{"compound": "HfO2", "space_group": "Pca21", "system": "F on O's site next to Sc on Hf's site, charge +1, spin 1/2, on the O site with 3 Hf at a mean 2.10 Å, about C1 symmetry, nucleus: O with 3 Hf at 2.06 to 2.14 Å, 2.67 Å from the atom with the most spin", "method": "HSE06", "remark": "a lower, rearranged state exists; the electron may be partly the host's own", "¹⁷O isotropic hyperfine coupling constant [MHz]": -5.58, "¹⁷O anisotropic HFCC A_aniso (A∥ = A_iso + 2A_aniso) [MHz]": -6.95, "¹⁷O NQCC [MHz]": 1.06, "quadrupolar asymmetry parameter ηQ": 0.69, "atomic spin population (Voronoi partitioning) [electrons]": 0.038, "PAW-sphere s spin population of the atom [electrons]": 0.001}